DFT results

According to DFT (PBEsol), Ca₂F₆Sr (I4/mmm) has an elastic constant C33 of 155.1 GPa and an elastic constant C44 of 30.56 GPa.

According to DFT (PBE), Al₂As₃Ga₃Sb₂ (I4̄m2) has an elastic constant C33 of 87.55 GPa, an elastic constant C44 of 42.78 GPa, a Poisson's ratio (Hill average) of 0.241, a Vickers hardness (empirical estimate) of 5.217 GPa, a longitudinal speed of sound in a polycrystal of 4.672 km/s and a transverse speed of sound in a polycrystal of 2.729 km/s.

According to DFT (PBE), C₃Ta₂V (P3̄m1) has an elastic constant C33 of 528.5 GPa, an elastic constant C44 of 231.1 GPa, a Poisson's ratio (Hill average) of 0.229, a longitudinal speed of sound in a polycrystal of 7.029 km/s, a transverse speed of sound in a polycrystal of 4.166 km/s and an elastic Debye temperature of 626.6 K.

At the DFT (PBE) level, IrPd (P4/mmm) shows an elastic constant C33 of 340.9 GPa, an elastic constant C44 of 146.4 GPa, a Poisson's ratio (Hill average) of 0.304, a longitudinal speed of sound in a polycrystal of 4.942 km/s, a transverse speed of sound in a polycrystal of 2.622 km/s and an elastic Debye temperature of 355.5 K.

At the DFT (LDA) level, CdCl₆Pb₂ (P3̄1m) shows an elastic constant C33 of 47.96 GPa, an elastic constant C44 of 22.23 GPa, a highest zone-centre vibration of the computed cell of 278.9 cm⁻¹, a Poisson's ratio (Hill average) of 0.399, a longitudinal speed of sound in a polycrystal of 3.531 km/s and a transverse speed of sound in a polycrystal of 1.448 km/s.

According to DFT (PBE), Hf5C2N3 (R-3m) has an elastic constant C33 of 472.9 GPa, an elastic constant C44 of 197.0 GPa, a Poisson's ratio (Hill average) of 0.208, a longitudinal speed of sound in a polycrystal of 6.169 km/s, a transverse speed of sound in a polycrystal of 3.745 km/s and an elastic Debye temperature of 537.6 K.

According to DFT (PBE), RhCuAl2 (P4/mmm) has an elastic constant C33 of 181.9 GPa, an elastic constant C44 of 97.85 GPa and a Poisson's ratio (Hill average) of 0.315.

According to DFT (LDA), CHfN₂Ti₂ (P3̄m1) has an elastic constant C33 of 509.4 GPa, an elastic constant C44 of 221.0 GPa, a Poisson's ratio (Hill average) of 0.220, a longitudinal speed of sound in a polycrystal of 7.943 km/s, a transverse speed of sound in a polycrystal of 4.758 km/s and an elastic Debye temperature of 726.0 K.